* tungsten diffusion along the (11-23)[1-100] symmetric tilt grain boundary in hexagonal close-packed ruthenium: DFT (PBEsol) (remark: the same calculation in r2SCAN missed its lab check) energy change on segregation from the lowest-energy site in bulk Ru (negative if energetically favourable) -0.37 eV